Computed values

Ag2BaS2 in I41/amd, #141 by HSE06 -> D_calc 5.089 g/cm^3, mean nearest-neighbor separation 2.531 angstrom, lattice parameter a 6.464 angstrom, lattice constant c 13.03 angstrom, average S-site bond length (2 nearest neighbors) 2.379 angstrom
Pt5Si in P-1, #2 by r2SCAN -> lattice parameter a 3.960 angstrom, b lattice parameter 5.002 angstrom, lattice constant c 5.618 angstrom, D_calc 18.30 g/cm^3, mean nearest-neighbor separation 2.470 angstrom, average distance d_avg from Si to the 12 nearest atoms 2.764 angstrom